Calculated properties

[r²SCAN] rhombohedral K2CdSnI6 (R3): m_e* = 0.36 m₀
[r²SCAN] tetragonal Ca4SnTe5 (I4/mmm): m_e* = 0.15 m₀
[MS-PBEl] hexagonal LiS (P63/mmc), +3% biaxial strain in the (0001) plane: m_e* = 0.62 m₀
[MGGAC] orthorhombic Cs4Pb2Cl4IBr3 (Amm2): m_e* = 0.36 m₀